Computed values

InSn3 (space group I4/mmm) by r2SCAN meta-GGA → a* minus b* in the CIE L*a*b* colour space -0.5
Mg4Pt2GaGe (space group P-4m2) by r2SCAN meta-GGA → a* minus b* in the CIE L*a*b* colour space 4.0